Crystal, Space group, Functional, Energy offset between the first and second valence bands [eV]
KTlBe2F8, C2/m, r2SCAN meta-GGA, 0.02
C7H7CuINO, P212121, r²SCAN+rVV10, 0.00
C12H17BO4S, P-1, r²SCAN+rVV10, 0.00
C15H10F6S2, P-1, r²SCAN+rVV10, 0.03
MgF2·2H2O, C2/m, r²SCAN+rVV10, 0.24
TaInTl2Cl8, P2/m, r²SCAN+rVV10, 1.05
Ba4SiSb4, P42/nmc, r²SCAN+rVV10, 0.00
K2FrI3, P-3m1, r²SCAN+rVV10, 0.00
ordered K0.5Li1.5ThSe3, C2/m, r²SCAN+rVV10, 0.00
LiSbBr6, C2/m, r²SCAN+rVV10, 0.06
CuCsS, Cmcm, r²SCAN+rVV10, 0.25
RbK4H5, C2/m, r2SCAN meta-GGA, 0.02